Simulation summary

Calculations on orthorhombic Al$_{4}$B$_{4}$P$_{5}$N$_{3}$ [Imm2, No. 44] with r²SCAN (remark: doubtful: it includes the strain energy of another functional's geometry) yield an energy of mixing ΔE$_{mix}$ (reference states: AlBN$_{2}$ and AlBP$_{2}$, both in space group Imm2) of 139.5 meV/atom.